Simulation summary

ωB97X-D3(BJ) run on gas-phase ligand-exchange reaction IrH(CO)₄ + SiH₃N(CH₃)₂ → Ir(N(CH₃)₂)(CO)₄ + SiH₄ finished: Ir–N internuclear separation for the new bond in the first-listed product = 2.10 Å, Mayer bond order of the new Ir-N bond in the first product = 0.69, q_Hirshfeld(Ir) in product 1 = 0.09 e, Si-H distance (new bond, second product) = 1.48 Å, Mayer bond index for the Si-H bond formed in the second product = 0.96, partial atomic charge of silicon in the second product (Hirshfeld method) = 0.29 e